With r2SCAN, we obtain for HfAu (P4/nmm, No. 129) a formation enthalpy of -0.58 eV/atom.
With r²SCAN+rVV10, we obtain for Ag6ClF2 (P-3m1, No. 164) a formation enthalpy of -0.65 eV/atom.
With r2SCAN, we obtain for TaSiP (P4/nmm, No. 129) a formation enthalpy of -0.66 eV/atom.
With optB86b-vdW, we obtain for BeHCO (P3m1, No. 156) a formation enthalpy of -1.10 eV/atom.
With optB86b-vdW, we obtain for ScSbSi2Te6 (R3, No. 146) a formation enthalpy of -0.39 eV/atom.
Calculations on antiperovskite Ti3InN with PBEsol yield a formation enthalpy of -0.98 eV/atom.
Calculations on TaNbSe2S4 (P21/m) with r²SCAN+rVV10 yield a formation enthalpy of -0.87 eV/atom.
With HSE06, we obtain for scandium(III) sulfide (Fddd, No. 70) a formation enthalpy of -2.15 eV/atom. Experimentally, it has a formation enthalpy of -1171.5 kJ/mol, or -2.4284 eV/atom (298 K).